First-principles data

r2SCAN+rVV10 predicts that wurtzite-structure GaN with 16.7% of its cation sites occupied by La ((0001) film, ε_xx = ε_yy = +3%, single SQS cell (Ga40La8N48), single ferroelectric domain) has an e33 (clamped-ion) of -0.84 C/m², an ion-relaxation contribution to e33 of 2.10 C/m² and a clamped-ion elastic constant C33 of 346 GPa.

r²SCAN predicts that an N dangling bond (backed by three Ga) near the interface of Al2O3 on GaN(0001) (1.1 Å into the GaN from interface 2, the N face, (000-1), of GaN against Al2O3, total charge 0, reaction: N-H + H′2 → N-H′ + HH′) (remark: one path at one site in one model; not checked against measurements) has a relative energy of the initial configuration (zero: neutral passivated defect alone + gaseous H2) of 1.39 eV, a transition-state energy E_TS referenced to the isolated neutral passivated dangling bond and H2(g) of 3.25 eV and a FS energy vs. lone neutral passivated center and H2(g) of 1.39 eV.

detailed balance with unit sticking on optB88-vdW//rev-vdW-DF2 predicts that AlHBr2(ads) on Al3Ti(110) with Al termination (remark: the same calculation in rev-vdW-DF2 missed its lab check on binding energies) has a log₁₀ of the desorption rate coefficient in s⁻¹ at 200 °C of -4.1, a log₁₀ of the desorption rate coefficient in s⁻¹ at 300 °C of -0.4 and a log₁₀ of the desorption rate coefficient in s⁻¹ at 400 °C of 2.1.

RPBE//rev-vdW-DF2 gives the reaction IrCl(CO)3(g) + 1/2 SiH(CH3)3(g) → Ir(s) + 1/2 SiCl(CH3)3(g) + 3 CO(g) + 1/2 HCl(g) (remark: this method missed its lab check, putting depositions too far uphill) a ΔE_elec of reaction of 1.59 eV, a ΔG_rxn (200 °C, each gas at 1 bar) of -0.16 eV, a ΔG_rxn (300 °C, each gas at 1 bar) of -0.49 eV and a ΔG_rxn (400 °C, each gas at 1 bar) of -0.81 eV.

RPBE//PBE0-D3(BJ) predicts that the gas-phase reaction CH3CH(OH)CH2NCH2 → CH2CHCH2NCH2 + H2O (remark: the same calculation in ωB97M-V missed its lab check on main-group barriers) has a transition-state enthalpy relative to reactants at 298 K, one step of 236.6 kJ mol⁻¹.

transition-state theory on r2SCAN+rVV10 predicts that the reaction SiH4 → SiH3* + H* on buckled-dimer p(2×2) phase of the clean Si0.5Ge0.5 (100) face (supercell area 1.22 nm², p_gas = 10 Pa) (remark: this method missed its lab check on sticking probabilities; a lower path may exist; one random arrangement of the alloy) has an Arrhenius activation energy for reaction from the adsorbed state (250 °C) of 0.38 eV, a lg(A/s⁻¹) for the forward reaction of the adsorbed reactant, T = 250 °C of 12.1, a log10 of the rate constant from the adsorbed state in s⁻¹ at 250 °C of 8.4, a base-10 logarithm of the reverse rate coefficient in s⁻¹ at 250 °C of -5.5 and a log10 of the reactive sticking probability at 250 °C of -3.0.

rev-vdW-DF2 predicts that the formation of Cu(CH3C(O)CHC(CH2)O)(acac)* and OH* from Cu(acac)2* and O* on Cu(111) (acac: acetylacetonate) (remark: the barrier may be too low, as DFT didn't follow the whole path) has a r(C···H) of the scissile bond in the transition structure of 1.43 Å, a d(H–O) at the transition state for the incipient bond of 1.19 Å, an imaginary frequency of the transition state (magnitude, rigid slab) of 1083 cm-1, a q_ads(TS), net Bader charge of -1.65 e and an E_ZPE(TS) − E_ZPE(IS) of -0.13 eV.

ωB97X-D3(BJ) gives gaseous RhF2(OH) (name: difluoro(hydroxo)rhodium) a Hirshfeld charge q(Rh) of 0.68 e, a q_Hirshfeld per F atom of -0.28 e, a Hirshfeld charge on the OH ligand of -0.11 e, a Hirshfeld spin population on the Rh atom of 1.48, a Hirshfeld ρ_s per F atom of 0.18 and a Hirshfeld spin population of the OH ligand of 0.17.